First-principles data

| crystal | space group | functional | remark | formation enthalpy [eV/atom] |
|---|---|---|---|---|
| InGaY2N4 | R3m | r2SCAN+rVV10+SOC | - | -0.95 |
| BaPd2Zn | R-3m | optB88-vdW | - | -0.59 |
| ordered Ti2Si0.5Sn0.5 | C2/m | PET-OMAD-S (machine-learned potential) | - | -0.44 |
| Zr2PdAl2 | P4/mbm | HSE06 hybrid DFT | doubtful: it includes the strain energy of another functional's geometry | -0.75 |
| HfFeIrGa | F-43m | TM | - | -0.63 |
| Li2PbGeSe4 | I-42m | WC | - | -0.75 |
| Ga2Al2As2PSb | P2 | SevenNet-l3i5 (machine-learned potential) | - | -0.36 |
| KGaGe | P63/mmc | HSE06 hybrid DFT | - | -0.22 |
| CaAgAs | F-43m | r2SCAN+D3(BJ) | - | -0.70 |
| Co2Al2Si | P-3m1 | HSE06 hybrid DFT | - | -0.34 |
| Ta2Nb3Bi | Amm2 | DFT (PBEsol) | - | 0.11 |
| Pt3Pd6TlCd2 | C2/m | MACE-MPA-0 (machine-learned potential) | - | -0.20 |